First-principles data

Calculations on a (100) film of HgZnS2 (about 10 Å thick (on the ordered crystal's own axes), with Te for the outermost S) with PBEsol+D3 yield an electron affinity of 3.9 eV. Calculations on cobalt at the gallium position in wurtzite GaP (1/18 substitution) with mBJ yield a net spin moment of the cell of 2 μB and a largest spin moment on one atom of 1.999 μB.